Computed values

Crystal; Case; Method; Remark; Oxygen-17 quadrupolar coupling C_Q [MHz]
amorphous InGaZnO4 (cooled at 270 K/ps); O atom (bonded to 2 Ga and 1 Zn at 1.81 to 1.97 Å), defect-free, quenched sample 6; HSE06 on r2SCAN geometries; "such values missed their lab check; a learned potential made the glass"; 5.42